The point defect Ge_Ga (site 2 of 2) in monoclinic Ga₂S₃ (1 in 12) was studied in r²SCAN+rVV10 (remark: doubtful: a missing or small moment may come from starting with too little spin, or none), where its substitution energy equals 2.31 eV.
Na₂TiNi₂S₄ [No. 12] was studied in r2SCAN, where its bulk modulus equals 62 GPa.
Nb₂IrPd [No. 123] was studied in HSE06, where its calculated band gap equals 0.00 eV.
Within r2SCAN, the point defect Cr_B in cubic BAs (1 in 27) is found to have a lattice constant a of 4.820 Å, a mean distance from the doped site to its 4 nearest neighbours of 2.300 Å and a change in volume per atom of 2.274 %.
The (101̄1) surface of In₈GaSn₆ [No. 148] (13.6 Å film) was studied in r2SCAN, where its density of states within about 0.2 eV of the Fermi level equals 0.418 states/eV per atom.
Within HSE12s, the (100) surface of Ag2SiS3 [Cmc21] (11.4 Å film) (remark: doubtful: it includes the strain energy of another functional's geometry) is found to have a surface energy of 0.13 J/m2.
The point defect Al_Ge in K₄Au₇Ge₂ [No. 166] (1 in 4) was studied in PET-OMat-S (machine-learned potential), where its substitution energy equals -0.07 eV.
The (100) surface of MgAuZn₂ [No. 139] (8.1 Å film) was studied in vdW-DF2 (remark: doubtful), where its density of states within about 0.2 eV of the Fermi level equals 0.325 states/eV per atom.
A thin (112̄0)-oriented layer of HfZrBiSb (about 10 Å thick) was studied in PBEsol, where its lattice constant a equals 7.113 Å, its lattice constant b equals 13.51 Å, its mean distance to the nearest neighbour equals 2.814 Å and its height between the outermost atoms equals 8.766 Å.
The (001) surface of AuCuIn [No. 139] (13.6 Å film) was studied in rMS-RPBEl (remark: doubtful: it includes the strain energy of another functional's geometry), where its surface energy equals 0.65 J/m2.
The point defect Hg_Zn in Ag₂ZnSiS₄ [No. 7] (1 in 4) was studied in PBEsol, where its substitution energy equals 1.31 eV.
Within r2SCAN, Hf₃ZrTi₂S₄Se₈ [No. 1] (remark: doubtful: it includes the strain energy of another functional's geometry) is found to have a formation energy of -1.55 eV/atom.
Within HSEsol, the (110) surface of Rh₄CoNi₅ [No. 12] (10.5 Å film) (remark: doubtful: the run may have ended in a false, metastable or unconverged electronic or spin state) is found to have a work function of 4.30 eV.
Within PBEsol, the (110) surface of Ba2V2O7 [C2/m] (6.2 Å film) (remark: doubtful: the cells may differ in a second way, such as a distortion that only some of them made, so their differences needn't come from the stated change) is found to have a surface energy of 0.48 J/m2.
Within Stillinger-Weber (force field), the (100) surface of Cd₄HgSeTe₄ [No. 44] (9.1 Å film) is found to have a surface energy of 0.57 J/m2.
The point defect Cu_Ag⁰ in Ag₃CuF₈ [No. 166] (24-atom cell) was studied in r²SCAN+rVV10, where its net spin moment of the cell equals 0.000 μB and its largest spin moment on one atom equals 1.090 μB.